DFT results

bare W(110) as against amorphous SiO$_2$ with 4.1 × 10¹⁴ OH/cm², initial uptake of (cyclopentadienyl)tris(dimethylamido)hafnium after the inhibitor isopropanol (100 Pa; a layer with a one-molecule gap in each cell wherever it stays), precursor at 10 Pa / transition-state theory on rev-vdW-DF2//r2SCAN+rVV10 (no better than guessing on published processes) (remark: this method missed its lab check on sticking probabilities; first steps on ideal surfaces, not a film's selectivity; one patch of a glass that a learned potential made; the slab has a lower form; this approach missed its lab check on selectivity; uptake on SiO2 is rough; uptake on W(110) is rough) / log10[uptake rate on W(110) / uptake rate on SiO$_2$] at 150 °C: -15.8 / log10[uptake rate on W(110) / uptake rate on SiO$_2$] at 250 °C: -14.9 / log10[uptake rate on W(110) / uptake rate on SiO$_2$] at 350 °C: -14.2